Nb2O3(SO4)2 (space group R32, rhombohedral) by r2SCAN+rVV10 => average volume per atom 12.9 Å3/atom
Hf3SiB4 (space group P-6m2) by r²SCAN => average volume per atom 11.9 Å3/atom